Task: estimate the DFT-r2SCAN result for a Ga atom (bonded to 4 O; 2.60 Å from the defect) at an O vacancy holding one H (charge -1; as H on metal; the missing O was bonded to 3 Ga; nearest metals Ga at 1.5 Å, Ga at 1.7 Å, Ga at 2.1 Å, Zn at 3.6 Å and Ga at 3.6 Å) in amorphous Ga-Zn oxide (Ga:Zn = 2:1) (remark: such values missed their lab check; a learned potential made the glass; metals trap two of the electrons).
Answer: quadrupole coupling C_Q of ⁷¹Ga 14.3 MHz and field-gradient asymmetry η 0.88

Task: estimate the DFT-r2SCAN result for AlAs (aluminum arsenide) in F-43m (constant hydrostatic P = −2 GPa, tension ∥ [100], other σij relaxed, σ and ε referenced to the state under P alone).
Answer: transverse strain (perpendicular to the load and to [010], at 15% tensile strain) -3.2 %, transverse strain (perpendicular to the load and to [010], at 17.5% tensile strain) -3.5 %, transverse strain (perpendicular to the load and to [010], at 20% tensile strain) -3.7 %, transverse strain (perpendicular to the load and to [010], at 22.5% tensile strain) -3.8 %, transverse strain (perpendicular to the load and to [010], at 25% tensile strain) -3.9 % and transverse strain (perpendicular to the load and to [010], at 27.5% tensile strain) -3.9 %

Task: estimate the DFT-HSE06 result for Pdᵢ in AlGa₇As₈ in F-43m (ordered alloy) (remark: this charge state isn't settled).
Answer: distance from the Pd atom to its nearest neighbour, As (charge +2) 2.46 Å and distance from the Pd atom to its nearest neighbour, Ga (charge 0) 2.44 Å

Q: What does RPBE give for InAs in F-43m (under a constant hydrostatic pressure of 4 GPa, in tension along [111], other stresses relaxed, stress and strain counted from the hydrostatic state)?
A: The true tensile stress (at 15% tensile strain) is 11.1 GPa, the true tensile stress (at 17.5% tensile strain) is 11.9 GPa, the true tensile stress (at 20% tensile strain) is 12.1 GPa and the true tensile stress (at 22.5% tensile strain) is 11.8 GPa.